Simulation summary

amorphous InZnO_x (In/Zn = 5/1), Zn atom (bonded to 4 O; 3.07 Å from the defect) at interstitial H (charge -1; as H on metal; nearest metals Zn at 1.6 Å, In at 1.9 Å, In at 2.9 Å, Zn at 3.1 Å and In at 3.5 Å) / LAK on r2SCAN geometries (remark: such values missed their lab check; a learned potential made the glass; usually not the lowest form at this charge) / quadrupole coupling C_Q of ⁶⁷Zn 18.4 MHz